DFT results

crystal; space group; case; theory; result
Mn(SCN)2; C2/m; (001) surface; r²SCAN+rVV10; surface energy σ 0.12 J/m2
Tm7P3S6; P-31m; -; r2SCAN; average volume per atom 23.5 Å^3/atom
Y2CdSe4; Cmc21; (131) facet; r²SCAN+rVV10; surface energy σ 0.69 J/m2
Mg13Cd4In2Te18; Pmm2; -; r2SCAN; E_form -0.84 eV/atom